DFT results

Crystal  Space group  Method  Remark  Energy of mixing ΔE_mix (reference states: Hf3N4 and Ge3N4, both in space group I-43d) [meV/atom]
Hf2GeN4  #122  r2SCAN+D3(BJ)  doubtful: the cell and its end members may not have kept one structure  51.64